{"compound": "Ca₅Ga₆", "space_group": "Cmmm, orthorhombic", "method": "DFT-r2SCAN", "reflectance dip wavelength [nm]": 440, "R_min at the reflectivity dip [%]": 42}
{"compound": "BaCaGaGe", "space_group": "Amm2, orthorhombic", "method": "DFT-r2SCAN", "reflectance dip wavelength [nm]": 440, "R_min at the reflectivity dip [%]": 38}
{"compound": "Ti2FePt", "space_group": "P4/mmm", "method": "DFT-r2SCAN", "reflectance dip wavelength [nm]": 490, "R_min at the reflectivity dip [%]": 46}
{"compound": "K₃Ag₂Br₇", "space_group": "I4/mmm, tetragonal", "method": "r2SCAN+rVV10", "reflectance dip wavelength [nm]": 430, "R_min at the reflectivity dip [%]": 1}